Formula & Symmetry & System & experimental value & Method & Result \\
\hline
Y2CF & R-3m & - & - & r2SCAN & density 4.84 g/cm³; cohesive energy 6.02 eV/atom; states at Fermi level 0.284 per eV per atom \\
Na3O(NO2) & Cmm2 & - & Na3O(NO2) (anti-perovskite type, Pm-3m): density = 2.2 g/cm³ (measured density) & r2SCAN & density 2.35 g/cm³; energy above competing phases 49 meV/atom; cohesive energy 3.45 eV/atom \\
monoclinic NaLiMgGeO$_{4}$ & Pc, no. 7 & - & - & r2SCAN & density 3.30 g/cm³; energy above competing phases 5 meV/atom; cohesive energy 4.73 eV/atom \\
anatase TiO$_{2}$ & I4$_{1}$/amd, no. 141 & - & density = 3.9 g/cm³ (anatase, specific gravity), cohesive energy = 6.5625 eV per atom (anatase, 0 K) & r2SCAN & density 3.88 g/cm³; cohesive energy 6.77 eV/atom \\
cubic LiPtAs & F$\bar{4}$3m, no. 216 & - & - & r2SCAN & density 9.25 g/cm³; states at Fermi level 0.48 per eV per atom \\
monoclinic TlSr$_{2}$BiS$_{4}$ & P2$_{1}$/m, no. 11 & - & - & r2SCAN+rVV10 & density 5.51 g/cm³; cohesive energy 4.11 eV/atom \\
tetragonal Ba$_{3}$Hg$_{2}$ & P4/mbm, no. 127 & - & - & r2SCAN & density 6.45 g/cm³; energy above competing phases 49 meV/atom; cohesive energy 1.86 eV/atom; states at Fermi level 1.38 per eV per atom \\
orthorhombic LaBi$_{3}$O$_{4}$S$_{2}$ & Amm2, no. 38 & - & - & PBEsol & density 8.39 g/cm³ \\
hexagonal Zr$_{6}$TcSb$_{2}$ & P$\bar{6}$2m, no. 189 & - & - & PBEsol & density 7.77 g/cm³; states at Fermi level 1.12 per eV per atom \\
Li3AgB4 & P-6m2 & - & - & r2SCAN+rVV10 & density 3.38 g/cm³; cohesive energy 4.24 eV/atom; states at Fermi level 0.233 per eV per atom \\
monoclinic Cs$_{3}$CuAu$_{2}$As$_{2}$ & C2/m, no. 12 & - & - & r2SCAN & density 6.43 g/cm³; energy above competing phases -2 meV/atom; cohesive energy 2.85 eV/atom \\
orthorhombic ordered Cd$_{0.5}$Zn$_{0.5}$As$_{2}$ & F222, no. 22 & - & - & r2SCAN+rVV10 & density 5.76 g/cm³; energy above competing phases 29 meV/atom; cohesive energy 2.68 eV/atom \\
orthorhombic Zr$_{5}$Sn & Cmmm, no. 65 & - & - & r2SCAN & density 7.00 g/cm³; cohesive energy 5.53 eV/atom; states at Fermi level 0.876 per eV per atom \\
tetragonal AgGaGeSe$_{4}$ & I$\bar{4}$, no. 82 & - & AgGaGeSe4 (tetragonal, I-42d): density = 5.389 g/cm³ (calculated from X-ray cell) & r2SCAN+rVV10 & density 5.29 g/cm³; energy above competing phases -6 meV/atom; cohesive energy 3.44 eV/atom \\
Pb2Ge10Te11I2 & R-3m & no spin & - & r2SCAN+rVV10 & density 6.53 g/cm³; cohesive energy 3.22 eV/atom \\
tetragonal InHf$_{2}$SbTe$_{2}$ & P$\bar{4}$m2, no. 115 & - & - & r2SCAN+rVV10 & density 9.89 g/cm³; cohesive energy 4.62 eV/atom; states at Fermi level 0.139 per eV per atom \\